Simulation summary

Within r2SCAN+rVV10, hydroxylated bixbyite In2O3(111), with 3.4 bridging OH per nm², after adsorbing 4.5 HF per nm² (1.78 nm² cell) (remark: a rebuilt layer, which a real surface needn't reach; from a provisional projection) is found to have a F-In ICOHP (avg.), added F attached to 1 In of -4.19 eV and an average covalent bond order ICOBI between F and In for newly added F bonded to 1 In of 0.41.